crystal, theory, remark, computed optical band gap E_g from the Tauc plot [eV], index of refraction (n) for 633 nm light
amorphous 58.7La2O3–41.3ZrO2 (mol%), r2SCAN with HSE06's shift, a learned potential made the glass, 5.07, 2.096
amorphous Si64Al36 oxide, r2SCAN with HSE06's shift, a learned potential made the glass, 6.50, 1.515